Within DD-PBE0 on HSE06 geometries, Zr on Si's site next to interstitial F in α-quartz SiO2 [P3221] (charge 0, spin 1/2, about C1 symmetry, nucleus: Si with 4 O at 1.60 to 1.67 Å, 1.67 Å from the atom with the most spin) is found to have a Voronoi atomic spin population ρ of -0.011 electrons.